## Al<sub>2</sub>K<sub>2</sub>As<sub>2</sub>O<sub>7</sub> in P-3m1, No. 164
DFT (r2SCAN) results
ΔE<sub>f</sub>: -2.33 eV per atom

## AlHo<sub>3</sub>C<sub>3</sub> in Pnma, No. 62
DFT (r2SCAN) results
ΔE<sub>f</sub>: -0.48 eV per atom